DFT results

HSEsol gives SnBa$_{3}$S (Pnma, #62) a computed minimum vertical gap between the valence and conduction bands of 1.08 eV, a crystallographic density D$_{x}$ of 4.61 g/cm^3 and a decomposition energy (negative if stable) of 32 meV atom⁻¹. HSE06 gives In$_{2}$MgTe$_{4}$ (I$\bar{4}$, #82) a computed minimum vertical gap between the valence and conduction bands of 2.03 eV. r2SCAN+U predicts that Na2CuTiO4 (P-1) has a computed minimum vertical gap between the valence and conduction bands of 2.32 eV. HSE06 gives GaRh3O6 (R3) a computed minimum vertical gap between the valence and conduction bands of 3.11 eV. HSE06 predicts that GeK2S4Zn (C2/c) has a computed minimum vertical gap between the valence and conduction bands of 4.08 eV, a crystallographic density D$_{x}$ of 2.58 g/cm^3 and a decomposition energy (negative if stable) of 20 meV atom⁻¹. r2SCAN gives GaMnN$_{2}$ (Pna2$_{1}$, #33) a computed minimum vertical gap between the valence and conduction bands of 0.35 eV. HSE06 gives Mo$_{3}$HgS$_{6}$ (P6$_{3}$22, #182) a computed minimum vertical gap between the valence and conduction bands of 1.26 eV. HSE06 predicts that TlBiHf$_{2}$B$_{4}$O$_{12}$ (R$\bar{3}$, #148) has a computed minimum vertical gap between the valence and conduction bands of 4.95 eV and a computed SOC-corrected band gap of 3.93 eV. HSE06+D3 predicts that BaSr2H6 (P-3m1) has a computed minimum vertical gap between the valence and conduction bands of 3.19 eV, a computed SOC-corrected band gap of 1.78 eV, a crystallographic density D$_{x}$ of 3.40 g/cm^3 and a decomposition energy (negative if stable) of 57 meV atom⁻¹. HSE06 gives SnInGeAs (Pmn2$_{1}$, #31) a computed minimum vertical gap between the valence and conduction bands of 0.13 eV. r2SCANh predicts that Ga2Al2Sb3As (C2) has a computed minimum vertical gap between the valence and conduction bands of 1.54 eV, a computed SOC-corrected band gap of 1.25 eV, a crystallographic density D$_{x}$ of 4.83 g/cm^3 and a decomposition energy (negative if stable) of 39 meV atom⁻¹. HSE06 gives TaAuO$_{4}$ (C2/c, #15) a computed minimum vertical gap between the valence and conduction bands of 2.87 eV. HSE06 gives Be$_{2}$GeN$_{2}$ (Cmc2$_{1}$, #36) a computed minimum vertical gap between the valence and conduction bands of 0.83 eV. HSE06 gives ordered Mg$_{0.5}$Cd$_{0.5}$Sb (P2$_{1}$/c, #14) a computed minimum vertical gap between the valence and conduction bands of 1.24 eV. HSE06 gives Ca2Dy2Ti2TaNbO8N4 (P1) (remark: 4f levels left out) a computed minimum vertical gap between the valence and conduction bands of 2.72 eV. HSE06 gives Al$_{3}$YN$_{4}$ (Cm, #8) a computed minimum vertical gap between the valence and conduction bands of 4.30 eV and a computed SOC-corrected band gap of 3.72 eV.